DFT results

We ran PBEsol on Ga4In2N4SbP in Cm and found that its mean atomic volume is 15.9 Å³/atom.

When SnSe2O6 in P21/c (+1.2% biaxial strain in the (100) plane) is calculated with r2SCAN, the mean atomic volume is 15.3 Å³/atom.

We ran BEEF-vdW on Al2Ga2P3As in P3m1 and found that its mean atomic volume is 21.6 Å³/atom.

We ran HSE06+D3(BJ) on Cu2VTe2S2 in Cmm2 and found that its mean atomic volume is 22.0 Å³/atom.